Computed values

Compound & Symmetry & Case & Theory & Remark & E$_X$ (lowest bright state) [eV] \\
\hline
(111)-oriented Na$_2$PdH$_6$ surface & Fm$\bar{3}$m & 8.3 Å thick & HSE06+BSE & doubtful: the result may have an error that comes from the set-up or the analysis & 3.666 \\